Relaxed structures from a DFT study of O on N's site at the perfect basal screw dislocation in GaN (P63mc)

They can include metastable forms and reference structures, such as a clean host or a free molecule. Learned potentials proposed many of the starting structures, and made any amorphous part.

The defect in the dipole's cell (Ga288N287O, charge +1), relaxed in r2SCAN:
576
Lattice="16.6421 -15.5336 1.5917 16.5744 15.5336 -1.592 0 0 12.7345" pbc="T T T"
N 23.268 7.443 -0.686
Ga 10.367 8.084 -0.626
N 12.207 7.451 -0.475
Ga 21.43 8.093 -0.516
N 21.436 10.045 -0.495
Ga 12.21 10.669 -0.487
N 21.428 4.877 -0.407
Ga 12.22 5.501 -0.417
N 17.738 7.46 -0.408
Ga 15.897 8.094 -0.399
N 15.9 10.043 -0.401
Ga 17.738 10.682 -0.396
N 15.904 4.866 -0.314
Ga 17.74 5.512 -0.324
N 17.735 12.633 -0.322
Ga 15.896 13.267 -0.297
N 12.206 2.261 -0.185
Ga 21.401 2.927 -0.246
N 17.723 2.274 -0.137
Ga 15.892 2.919 -0.146
N 15.927 -0.321 0.134
Ga 17.756 0.332 0.112
N 21.443 -0.321 0.202
Ga 12.24 0.32 0.182
N 3.862 2.275 0.209
Ga 29.741 2.909 0.196
N 17.768 -2.903 0.325
Ga 15.934 -2.261 0.304
Ga 23.252 0.35 0.276
N 25.999 2.248 0.35
N 12.25 -2.922 0.388
Ga 21.464 -2.269 0.42
N 10.432 -0.326 0.378
Ga 12.235 -4.865 0.497
Ga 10.411 -2.267 0.533
N 23.296 -2.895 0.629
Ga 7.612 2.903 0.562
N 7.614 4.852 0.611
Ga 26.048 5.488 0.63
N 10.405 -5.502 0.652
Ga 23.311 -4.848 0.656
N 27.011 -5.498 0.94
Ga 6.699 -4.848 0.939
Ga 24.199 8.085 0.884
N 6.692 -2.893 0.965
Ga 24.215 2.903 1.032
N 24.219 4.853 0.982
Ga 9.446 5.49 0.965
N 9.431 7.443 0.951
Ga 27.021 -2.269 1.062
N 20.5 7.462 1.09
Ga 13.135 8.088 1.125
N 13.137 10.036 1.111
Ga 20.504 10.68 1.114
N 28.853 -2.917 1.204
Ga 4.854 -2.271 1.175
N 27.036 -0.324 1.217
N 9.395 2.246 1.243
N 13.147 4.859 1.198
Ga 20.499 5.514 1.187
N 14.975 7.455 1.193
Ga 18.66 8.097 1.177
N 18.664 10.047 1.187
Ga 14.975 10.677 1.192
Ga 6.646 0.35 1.319
N 18.663 4.873 1.273
Ga 14.982 5.506 1.265
N 14.974 12.627 1.279
Ga 18.659 13.268 1.278
N 4.84 -0.319 1.391
Ga 28.847 0.316 1.414
N 20.467 2.274 1.385
Ga 13.136 2.914 1.398
Ga 18.645 2.924 1.433
N 32.536 -0.316 1.457
Ga 1.149 0.327 1.482
N 14.969 2.269 1.46
N 15.001 -13.261 1.725
N 18.684 -0.316 1.729
Ga 14.999 0.325 1.711
Ga 20.51 0.342 1.745
Ga 18.682 -12.615 1.754
N 13.177 -0.326 1.788
N 28.811 2.263 1.777
Ga 4.797 2.924 1.841
N 18.699 -10.662 1.912
Ga 15.013 -10.036 1.924
N 15.01 -2.914 1.904
Ga 18.696 -2.262 1.911
Ga 26.983 2.905 1.944
N 13.18 -10.674 1.987
Ga 20.538 -10.024 1.999
N 15.008 -8.081 1.992
Ga 18.7 -7.443 2.012
N 18.697 -5.491 1.998
Ga 15.007 -4.859 2.002
N 20.529 -2.903 2.011
Ga 13.17 -2.27 1.956
N 24.293 -0.313 2.019
Ga 9.446 0.32 1.961
N 6.592 2.242 2.026
N 20.535 -8.074 2.095
Ga 13.165 -7.451 2.063
N 13.174 -5.501 2.074
Ga 20.542 -4.854 2.074
N 9.464 -8.092 2.234
N 9.467 -2.908 2.166
Ga 24.248 -2.256 2.231
N 26.995 4.85 2.18
Ga 6.666 5.488 2.193
Ga 24.238 -7.449 2.302
N 24.241 -5.494 2.269
Ga 9.47 -4.857 2.26
N 7.636 -5.494 2.508
Ga 26.081 -4.856 2.519
Ga 7.64 -2.256 2.546
N 23.268 7.444 2.497
N 26.069 -2.906 2.612
N 10.389 4.85 2.597
Ga 23.269 5.489 2.584
Ga 10.367 8.084 2.557
N 12.207 7.451 2.709
Ga 21.43 8.093 2.667
N 21.437 10.045 2.689
Ga 12.21 10.669 2.697
N 3.923 -2.9 2.767
Ga 29.778 -2.272 2.823
N 7.69 -0.313 2.758
Ga 26.052 0.318 2.817
N 23.196 2.242 2.752
Ga 10.379 2.908 2.832
N 21.428 4.877 2.777
Ga 12.22 5.501 2.766
N 17.737 7.46 2.776
Ga 15.897 8.094 2.785
N 15.9 10.043 2.783
Ga 17.738 10.682 2.787
Ga 21.401 2.927 2.937
N 15.904 4.865 2.87
Ga 17.739 5.511 2.859
N 17.735 12.633 2.862
Ga 15.896 13.267 2.887
N 2.078 -0.314 3.048
N 29.783 -0.321 2.99
Ga 3.903 0.338 3.032
N 12.206 2.261 2.999
N 17.723 2.275 3.047
Ga 15.892 2.918 3.037
Ga 31.607 0.321 3.067
N 17.758 -13.258 3.323
Ga 15.926 -12.622 3.332
N 15.928 -0.32 3.319
Ga 17.756 0.332 3.295
N 21.444 -0.32 3.386
Ga 12.24 0.319 3.364
N 3.862 2.275 3.393
Ga 29.741 2.91 3.378
N 15.939 -10.668 3.499
Ga 17.776 -10.03 3.51
N 17.768 -2.905 3.507
Ga 15.931 -2.265 3.482
Ga 23.252 0.35 3.459
N 25.999 2.248 3.534
N 21.465 -10.658 3.592
Ga 12.249 -10.038 3.603
N 17.772 -8.077 3.593
Ga 15.934 -7.449 3.584
N 15.938 -5.497 3.587
Ga 17.777 -4.852 3.582
N 12.249 -2.921 3.573
Ga 21.464 -2.269 3.603
N 10.432 -0.326 3.562
N 12.24 -8.085 3.66
Ga 21.47 -7.444 3.702
N 21.469 -5.491 3.68
Ga 12.242 -4.866 3.674
Ga 10.413 -2.268 3.717
Ga 7.612 2.902 3.746
Ga 10.396 -7.453 3.812
N 10.407 -5.501 3.838
Ga 23.311 -4.848 3.839
N 23.297 -2.894 3.813
N 7.615 4.852 3.795
Ga 26.048 5.487 3.812
N 23.303 -8.091 3.872
N 27.011 -5.498 4.124
Ga 6.7 -4.848 4.123
N 6.693 -2.893 4.149
Ga 9.446 5.49 4.148
N 9.431 7.443 4.135
Ga 24.199 8.085 4.067
Ga 27.02 -2.269 4.245
Ga 24.215 2.903 4.216
N 24.219 4.853 4.166
N 20.5 7.462 4.274
Ga 13.135 8.088 4.308
N 13.137 10.036 4.294
Ga 20.504 10.681 4.297
N 28.853 -2.917 4.388
Ga 4.855 -2.271 4.359
N 27.036 -0.324 4.4
N 9.395 2.246 4.426
N 13.147 4.859 4.382
Ga 14.982 5.505 4.448
Ga 20.499 5.514 4.37
N 14.975 7.455 4.376
Ga 18.66 8.097 4.361
N 18.664 10.047 4.37
Ga 14.975 10.677 4.376
Ga 6.646 0.35 4.503
N 18.663 4.873 4.457
N 14.974 12.627 4.463
Ga 18.659 13.269 4.462
N 4.84 -0.319 4.575
N 32.536 -0.315 4.641
Ga 28.847 0.316 4.597
N 14.969 2.27 4.644
N 20.467 2.275 4.569
Ga 13.136 2.914 4.581
Ga 18.645 2.925 4.616
Ga 1.149 0.328 4.665
N 15.001 -13.261 4.909
Ga 18.682 -12.615 4.936
N 18.684 -0.316 4.913
Ga 14.999 0.326 4.893
Ga 20.51 0.342 4.929
N 13.177 -0.325 4.972
N 28.811 2.264 4.961
Ga 4.797 2.924 5.024
N 18.699 -10.662 5.095
Ga 15.013 -10.036 5.102
N 15.01 -2.913 5.091
Ga 13.17 -2.27 5.138
Ga 18.696 -2.262 5.088
Ga 9.446 0.32 5.144
Ga 26.983 2.905 5.127
N 13.18 -10.674 5.171
Ga 20.538 -10.024 5.182
N 15.008 -8.081 5.177
Ga 13.166 -7.451 5.243
Ga 18.7 -7.443 5.188
N 18.697 -5.491 5.183
Ga 15.008 -4.858 5.168
N 20.529 -2.903 5.195
N 24.293 -0.313 5.203
N 6.592 2.242 5.21
N 20.535 -8.074 5.278
N 13.175 -5.501 5.262
Ga 20.542 -4.854 5.253
N 9.464 -8.092 5.418
Ga 9.47 -4.857 5.442
N 9.467 -2.908 5.35
Ga 24.248 -2.256 5.415
N 26.995 4.851 5.364
Ga 6.667 5.488 5.376
Ga 24.239 -7.449 5.485
N 24.241 -5.494 5.453
N 7.637 -5.494 5.693
Ga 26.081 -4.856 5.703
Ga 7.641 -2.256 5.73
N 23.268 7.443 5.68
Ga 10.367 8.084 5.741
N 26.069 -2.906 5.796
N 10.389 4.85 5.78
Ga 23.269 5.489 5.768
N 7.69 -0.313 5.941
N 23.195 2.241 5.936
Ga 12.22 5.501 5.95
N 12.207 7.451 5.893
Ga 21.43 8.093 5.851
N 21.436 10.046 5.873
Ga 12.21 10.67 5.88
N 3.923 -2.9 5.95
Ga 29.778 -2.271 6.007
Ga 26.052 0.318 6.001
Ga 10.379 2.908 6.016
N 21.428 4.877 5.961
Ga 17.74 5.511 6.043
N 17.737 7.46 5.959
Ga 15.897 8.094 5.968
N 15.9 10.044 5.966
Ga 17.738 10.682 5.971
N 17.735 12.634 6.046
Ga 21.401 2.927 6.121
N 15.904 4.866 6.053
Ga 15.895 13.268 6.07
N 2.078 -0.313 6.232
N 29.783 -0.32 6.174
Ga 3.903 0.339 6.215
N 12.206 2.261 6.183
N 17.723 2.275 6.231
Ga 15.892 2.919 6.221
Ga 31.607 0.322 6.25
N 17.757 -13.256 6.506
Ga 15.926 -12.621 6.514
N 15.928 -0.319 6.505
Ga 12.24 0.32 6.547
Ga 17.757 0.333 6.478
N 21.443 -0.32 6.57
Ga 23.252 0.35 6.643
N 3.861 2.277 6.576
Ga 29.741 2.91 6.562
N 15.939 -10.664 6.682
Ga 17.777 -10.031 6.69
N 17.768 -2.903 6.691
Ga 15.935 -2.26 6.659
N 10.433 -0.326 6.746
N 25.998 2.248 6.717
N 21.465 -10.657 6.775
Ga 12.248 -10.038 6.783
N 12.24 -8.084 6.844
N 17.773 -8.076 6.775
Ga 15.937 -7.451 6.758
N 15.94 -5.497 6.78
Ga 17.779 -4.847 6.757
N 12.25 -2.922 6.759
Ga 21.463 -2.269 6.785
Ga 21.47 -7.446 6.883
N 21.466 -5.492 6.863
Ga 12.236 -4.865 6.852
Ga 10.411 -2.267 6.9
Ga 7.611 2.903 6.929
Ga 10.393 -7.455 6.995
N 10.408 -5.502 7.024
Ga 23.312 -4.849 7.022
N 23.296 -2.895 6.997
N 7.614 4.853 6.979
Ga 26.047 5.487 6.996
N 23.303 -8.091 7.056
N 27.011 -5.498 7.308
Ga 6.699 -4.848 7.306
N 6.692 -2.893 7.332
N 24.219 4.852 7.35
Ga 9.446 5.49 7.332
N 9.431 7.443 7.319
Ga 24.198 8.085 7.251
Ga 27.02 -2.268 7.429
Ga 24.215 2.903 7.399
Ga 4.854 -2.27 7.542
N 20.5 7.462 7.457
Ga 13.135 8.088 7.492
Ga 18.66 8.098 7.544
N 13.137 10.037 7.478
Ga 20.504 10.681 7.481
N 28.853 -2.916 7.572
N 27.036 -0.323 7.584
N 9.395 2.247 7.61
N 13.147 4.86 7.566
N 18.663 4.873 7.641
Ga 14.982 5.506 7.631
Ga 20.499 5.514 7.554
N 14.975 7.455 7.56
N 18.664 10.048 7.554
Ga 14.975 10.677 7.559
N 14.974 12.628 7.646
Ga 18.658 13.269 7.645
Ga 6.646 0.35 7.686
N 4.839 -0.318 7.758
N 32.536 -0.314 7.825
Ga 1.148 0.329 7.849
Ga 28.847 0.317 7.781
N 14.969 2.271 7.828
N 20.466 2.274 7.753
Ga 13.135 2.915 7.765
Ga 18.645 2.925 7.8
N 15.001 -13.258 8.092
Ga 18.682 -12.614 8.119
N 18.683 -0.317 8.098
Ga 14.999 0.329 8.077
Ga 20.51 0.342 8.113
N 28.811 2.266 8.144
N 13.179 -0.325 8.156
Ga 4.797 2.925 8.208
N 18.7 -10.657 8.279
Ga 15.012 -10.041 8.282
Ga 14.969 -4.836 8.292
N 15.012 -2.917 8.28
Ga 13.162 -2.264 8.323
Ga 18.696 -2.26 8.269
Ga 9.445 0.321 8.327
Ga 26.982 2.905 8.311
N 13.18 -10.67 8.354
Ga 20.541 -10.025 8.365
N 15.008 -8.066 8.359
Ga 13.156 -7.456 8.428
Ga 18.703 -7.447 8.366
N 18.687 -5.493 8.366
Ga 20.55 -4.854 8.436
N 20.525 -2.905 8.38
N 24.293 -0.313 8.387
N 6.592 2.243 8.393
N 20.534 -8.073 8.462
N 13.181 -5.503 8.454
N 9.465 -2.908 8.533
N 26.994 4.85 8.547
N 9.463 -8.092 8.601
N 24.24 -5.494 8.637
Ga 9.467 -4.856 8.626
Ga 24.248 -2.256 8.598
Ga 6.667 5.488 8.56
Ga 24.239 -7.449 8.669
N 7.635 -5.494 8.876
Ga 26.081 -4.856 8.886
Ga 7.639 -2.256 8.913
N 23.267 7.443 8.864
Ga 10.367 8.084 8.925
N 26.069 -2.906 8.979
N 10.389 4.85 8.964
Ga 23.269 5.489 8.952
Ga 21.429 8.093 9.035
N 3.922 -2.9 9.134
N 7.69 -0.312 9.125
N 23.195 2.241 9.12
N 21.428 4.877 9.144
Ga 12.22 5.502 9.134
N 12.207 7.451 9.076
N 17.737 7.46 9.143
N 15.9 10.044 9.149
N 21.436 10.046 9.056
Ga 12.21 10.67 9.064
Ga 29.778 -2.271 9.19
Ga 26.052 0.318 9.185
Ga 10.378 2.908 9.2
N 15.904 4.866 9.237
Ga 17.74 5.512 9.226
Ga 15.897 8.094 9.152
Ga 17.738 10.682 9.154
N 17.735 12.634 9.229
Ga 21.401 2.927 9.305
Ga 15.895 13.268 9.254
N 2.078 -0.312 9.415
N 29.783 -0.32 9.357
Ga 3.903 0.339 9.399
Ga 31.608 0.323 9.434
N 12.206 2.262 9.367
N 17.722 2.275 9.414
Ga 15.892 2.921 9.404
N 17.757 -13.253 9.69
Ga 15.926 -12.619 9.698
N 15.928 -0.322 9.687
Ga 12.239 0.321 9.732
Ga 17.757 0.335 9.663
Ga 29.741 2.91 9.746
Ga 15.93 -2.258 9.849
N 21.443 -0.321 9.753
Ga 23.252 0.35 9.827
N 3.862 2.277 9.76
N 15.938 -10.655 9.866
Ga 17.782 -10.035 9.876
N 12.247 -2.919 9.941
N 17.76 -2.914 9.876
N 10.432 -0.325 9.929
N 25.998 2.248 9.901
N 21.465 -10.656 9.959
Ga 12.247 -10.039 9.969
N 12.238 -8.085 10.027
N 17.771 -8.06 9.96
Ga 15.931 -7.536 9.951
O 15.934 -5.497 9.954
N 21.465 -5.491 10.048
Ga 12.231 -4.859 10.041
Ga 17.851 -4.831 9.951
Ga 21.464 -2.269 9.97
Ga 21.47 -7.445 10.069
Ga 10.407 -2.265 10.084
Ga 7.611 2.903 10.113
N 23.302 -8.091 10.239
Ga 10.391 -7.454 10.179
N 10.406 -5.501 10.205
Ga 23.312 -4.848 10.206
N 23.295 -2.895 10.18
N 7.614 4.853 10.162
Ga 26.047 5.487 10.18
Ga 24.198 8.085 10.435
N 27.011 -5.498 10.491
Ga 6.699 -4.848 10.49
N 6.692 -2.893 10.516
N 24.219 4.852 10.533
Ga 9.446 5.49 10.515
N 9.431 7.443 10.502
Ga 27.02 -2.269 10.613
Ga 24.215 2.903 10.583
N 20.5 7.462 10.641
Ga 4.854 -2.27 10.726
N 13.147 4.86 10.749
Ga 20.499 5.514 10.737
N 14.975 7.455 10.744
Ga 13.135 8.088 10.675
Ga 18.66 8.098 10.728
N 13.137 10.037 10.661
N 18.664 10.048 10.737
Ga 14.975 10.677 10.743
Ga 20.504 10.681 10.665
N 28.853 -2.916 10.755
N 27.036 -0.324 10.768
N 9.395 2.247 10.794
N 18.663 4.873 10.824
Ga 14.982 5.506 10.815
N 14.974 12.627 10.83
Ga 18.659 13.268 10.829
N 4.839 -0.318 10.942
Ga 6.645 0.35 10.87
N 20.466 2.274 10.937
Ga 13.135 2.915 10.949
N 32.536 -0.314 11.008
Ga 1.149 0.328 11.033
Ga 28.847 0.316 10.965
N 14.969 2.27 11.011
Ga 18.645 2.925 10.984
N 15.002 -13.257 11.275
Ga 18.682 -12.614 11.304
N 13.179 -0.326 11.339
N 18.683 -0.318 11.278
Ga 14.999 0.329 11.262
Ga 20.51 0.342 11.296
N 28.811 2.264 11.328
N 15.014 -2.923 11.45
Ga 4.797 2.924 11.392
N 13.179 -10.67 11.538
N 18.699 -10.656 11.462
Ga 15.011 -10.042 11.477
N 15.009 -8.066 11.543
N 18.685 -5.493 11.55
Ga 13.163 -2.266 11.505
Ga 18.695 -2.258 11.466
Ga 9.445 0.321 11.512
Ga 26.983 2.905 11.495
Ga 20.541 -10.024 11.55
N 20.534 -8.072 11.645
Ga 13.155 -7.457 11.613
Ga 18.702 -7.447 11.568
N 13.175 -5.505 11.618
Ga 20.548 -4.853 11.626
Ga 14.969 -4.836 11.613
N 20.525 -2.905 11.562
N 24.293 -0.313 11.57
N 6.592 2.242 11.577
N 9.465 -2.908 11.717
N 26.994 4.85 11.731
Ga 6.667 5.488 11.744
N 9.463 -8.092 11.785
N 24.24 -5.494 11.82
Ga 9.467 -4.856 11.81
Ga 24.249 -2.256 11.782
Ga 24.238 -7.449 11.853
N 7.635 -5.494 12.059
Ga 26.081 -4.856 12.07
Ga 7.639 -2.256 12.097
N 10.39 4.85 12.148
Ga 23.269 5.489 12.136
N 26.069 -2.906 12.163
N 3.923 -2.9 12.318
N 7.69 -0.312 12.308
N 23.196 2.241 12.303
Ga 29.778 -2.272 12.374
Ga 26.052 0.318 12.369
Ga 10.379 2.908 12.383
N 29.783 -0.321 12.541
N 2.078 -0.313 12.599
Ga 3.903 0.338 12.583
Ga 31.607 0.321 12.618
N 17.758 -13.255 12.873
Ga 15.926 -12.621 12.883
N 15.938 -10.664 13.05
N 21.465 -10.657 13.143
Ga 17.777 -10.031 13.063
N 17.772 -8.076 13.145
Ga 15.937 -7.452 13.144
N 15.94 -5.498 13.128
Ga 17.779 -4.847 13.142
Ga 12.248 -10.038 13.156
N 12.24 -8.084 13.211
N 21.466 -5.492 13.231
Ga 21.47 -7.445 13.255
N 23.303 -8.091 13.423
Ga 10.394 -7.454 13.364
